Task: estimate the r2SCAN+U result for PdNiMgF6 (space group P42nm) (at 300 K).
Answer: κL 7.9 W m⁻¹ K⁻¹, lattice thermal conductivity κ_pure of isotopically pure material 8.0 W m⁻¹ K⁻¹, lattice thermal conductivity at a crystallite size of 100 nm 5.7 W m⁻¹ K⁻¹, lattice thermal diffusivity αL 2.7 mm²/s, volumetric heat capacity at constant volume 2.91 MJ/(m³ K) and Cv-weighted anharmonic phonon linewidth as % of frequency 1.6

Task: estimate the r2SCAN+SOC result for holes in the valence band of Sc2Se3 (scandium(III) selenide) (space group R-3) (remark: The undoped crystal's own electrons and holes change the coefficient by 10 μV/K or more up to 10¹⁸ per cm³ at 900 K, and the second set's often at heavier doping and lower temperature too. Those values hang on the gap, and on giving electrons and holes the same relaxation time. r2SCAN usually makes a gap too narrow. HSE06 gives these bands a gap of 1.68 eV).
Answer: Seebeck coefficient at 600 K and a carrier concentration of 1e+18 cm⁻³ 528 μV K⁻¹, Seebeck coefficient at 600 K and a carrier concentration of 1e+19 cm⁻³ 334 μV K⁻¹, Seebeck coefficient at 600 K and a carrier concentration of 1e+20 cm⁻³ 166 μV K⁻¹ and Seebeck coefficient at 600 K and a carrier concentration of 1e+21 cm⁻³ 63 μV K⁻¹